Simulation summary

When the reaction O-H* + O-Ti(C5Me5)(OMe)2* → (O)2Ti(C5Me5)(OMe)* + MeOH (later ligand exchange; following O-H* + Ti(C5Me5)(OMe)3 → O-Ti(C5Me5)(OMe)2* + MeOH; the grafted Ti is bonded to one O of the surface) on hydroxylated anatase TiO<sub>2</sub>(001) with 4.7×10¹⁴ cm⁻² terminal OH groups (1.28 nm² supercell) is calculated with r²SCAN+rVV10, the H-O distance at the transition state (a bond that the reaction forms) is 1.03 Å, the Ti-O distance at the transition state (a bond that the reaction forms) is 2.42 Å, the O-H distance at the transition state (a bond that the reaction breaks) is 1.47 Å, the Ti-O distance at the transition state (a bond that the reaction breaks) is 2.05 Å and the lower bound on the transition state's imaginary frequency is 40 cm-1.
We ran r²SCAN+rVV10 on the reaction H2O → OH* + H* (dissociative adsorption) on bare TiN(100) surface (1.16 nm² supercell) (remark: its electronic state is in doubt) and found that its H-O distance at the transition state (a bond that the reaction breaks) is 1.28 Å and its lower bound on the transition state's imaginary frequency is 1113 cm-1.